Computed values

[DFT-r2SCAN] Al3AgSr (Cmcm): elastic constant (C44) = 38.1 GPa, elastic constant (C55) = 51.3 GPa, elastic constant (C66) = 42.8 GPa